Computed values

formula	space group	system	theory	result
Ti₂SiPb	P-6m2	ε_biax = -1.5% in the (0001) plane, all other strains zero	PBEsol	D(E) averaged from about 0.2 eV below to about 0.2 eV above EF 0.718 states/eV per atom; strain energy 5.920 meV/atom; average in-plane stress (tensile positive) -2.945 GPa
TiCuSn	P6₃mc	+4.5% [1-100]/[11-20] shear strain	PBEsol	D(E) averaged from about 0.2 eV below to about 0.2 eV above EF 0.540 states/eV per atom; strain energy 6.217 meV/atom; shear component of the stress tensor 2.687 GPa
CoNiB₂	Amm2	-	r²SCAN	D(E) averaged from about 0.2 eV below to about 0.2 eV above EF 0.497 states/eV per atom; average Fermi velocity 3.448 10⁵ m/s
vanadium(IV) sulfide	P-3m1	-	PBEsol	D(E) averaged from about 0.2 eV below to about 0.2 eV above EF 0.674 states/eV per atom; average Fermi velocity 3.482 10⁵ m/s